Simulation summary

Q: What does DFT (r2SCAN) give for CCoHo (P4₂/mmc)?
A: The formation energy per atom is -0.41 eV atom⁻¹.